According to HSE06 on r²SCAN geometries, an O atom (bonded to 3 Ga at 1.82 to 2.10 Å) in low-density amorphous InGaZnO$_4$ (5.53 g/cm³) (quenched structure 1, no defects) (remark: such values missed their lab check; a learned potential made the glass) has a ¹⁷O C_Q of 5.41 MHz.